First-principles data

Formula & System & Theory & Remark & Adsorption energy, defined as E(adsorbate/surface) − E(surface) − E(free adsorbate) [eV] \\
\hline
CF$_2$ on bare alpha-Al$_2$O$_3$(0001) & coverage 0.73 per nm², intact & HSE06-D3//r2SCAN+rVV10 & not checked against measurements; at best metastable, as a reacted form is lower in r2SCAN+rVV10 & -1.24 \\
H$_2$S on aminated m-HfO$_2$(001) with 3.8 nm⁻² of bridging NH$_2$ and 3.8 nm⁻² of bridging OH & coverage 0.95 per nm², intact & rev-vdW-DF2//r2SCAN+rVV10 & not checked against measurements; the surface is metastable, as it has a lower form & -0.42 \\